Computed values

We ran DFT-HSE06 on Pb6S3SeTe2 in C2/m (+5.4% shear strain between [010] and [100]) and found that its calculated smallest direct gap is 0.837 eV, its energy relative to the unstrained cell is 13.12 meV/atom and its shear stress is 2.633 GPa.